DFT results

[PBEsol] Fe (space group Im-3m, #229), (100) cleavage with Al replacing Fe atoms at the fracture plane, Al areal density 3.22 nm⁻², i.e. 1 per 4 in-plane primitive cells, uncharged cell, interlayer spacing 1.39 Å at the cut: rigid separation energy (at a rigid opening of 0.25 Å) = 0.364 J/m², rigid separation energy (at a rigid opening of 0.45 Å) = 0.985 J/m², rigid separation energy (at a rigid opening of 0.65 Å) = 1.723 J/m², rigid separation energy (at a rigid opening of 0.9 Å) = 2.634 J/m², rigid separation energy (at a rigid opening of 1.4 Å) = 3.910 J/m², rigid separation energy (at a rigid opening of 2.2 Å) = 5.011 J/m²
[HSE06] OH-decorated N vacancy near the interface of Si3N4 on an Si(001) substrate, at a depth of 0.1 Å in the Si from interface 1 (remark: one site in one model; one charge is only metastable; the passivant doesn't stay bonded at the defect; this method missed its lab check): transition level above valence band of Si (+2/0) = -0.16 eV, transition level above valence band of Si (+1/0) = -0.62 eV, transition level above valence band of Si (0/-1) = 2.56 eV, transition level above valence band of Si (0/-2) = 2.03 eV, transition level above valence band of Si (-1/-2) = 1.49 eV
[r2SCAN+rVV10] (101)-oriented alpha-cristobalite SiO2 with 4.9 Q3 Si-OH surface sites per nm², band of the Si-O stretch of OH bonded to Si (mixed with the bend of OH bonded to Si; motion of the slab's own bonds; 7 modes per cell) at the reacting site before the step O-SiMe3* + BCl3 → O-BCl2* + SiMe3Cl (earlier: SiMe3(NMe2) binds at O-H and loses NMe2 as HNMe2), simulation cell of 1.6 nm² (remark: not checked against measurements): infrared intensity (per cell, field normal to the surface) = 580 km/mol
[PBEsol] H at the Σ5 [001] symmetric tilt grain boundary with (210) boundary plane in fcc Al, with 1.12 solute atoms per square nanometre (remark: the same calculation in r2SCAN missed its lab check): segregation energy from its most stable site in bulk Al (negative if bound) (most stable site) = -0.29 eV
[PBEsol on HSE06 geometries] monoclinic HfO2 (space group P21/c), S on O's site next to a vacancy of O, charge -1, spin 1/2, on the O site with 3 Hf at a mean 2.08 Å and the O site with 3 Hf at a mean 2.08 Å, about C1 symmetry, nucleus: Hf with 7 O at 2.07 to 2.26 Å, 3.09 Å from the atom with the most spin (remark: this charge is never the stable one): net spin on the atom (in its Voronoi cell) = 0.154 electrons
[HSE06] beta-Ga2O3 (space group C2/m), Li on Ga's site, charge -1, spin 1/2, on the Ga site with 4 O at a mean 1.84 Å, about Cs symmetry, nucleus: Ga with 4 O at 1.78 to 1.88 Å, 3.48 Å from the atom with the most spin, mean of 2 alike (remark: the isotropic part lacks core polarization): principal ⁶⁹Ga hyperfine value (smallest in size) = -2.29 MHz, principal ⁶⁹Ga hyperfine value (middle in size) = -3.33 MHz, principal ⁶⁹Ga hyperfine value (largest in size) = -3.51 MHz
[r2SCAN-D4//ωB97X-D3(BJ)] pre-reactive complex for the protonolysis reaction Sc(OH)2Cl + H2O → Sc(OH)3 + HCl in the gas phase, 2S+1 = 1 (remark: not checked against measurements): enthalpy at 298 K relative to the separated reactants = -99.8 kJ/mol
[r2SCAN] amorphous oxide with a metal composition of In:Ga:Zn = 3:2:1, Ga atom (bonded to 4 O; 3.77 Å from the defect) at an O vacancy (charge +2; the missing O was bonded to 1 In, 1 Ga and 1 Zn; nearest metals Ga at 2.1 Å, Zn at 2.1 Å, In at 2.2 Å, Ga at 3.1 Å and Ga at 3.3 Å) (remark: not checked against measurements; a learned potential made the glass; without the cell's charged background, about 0.2 eV higher per unit of positive charge; with the core hole its sign may differ): initial-state Ga 1s binding-energy shift (relative to its element's mean in the defect-free film) = 0.24 eV, initial-state Ga 1s binding-energy shift (relative to the same atom without the defect) = 0.08 eV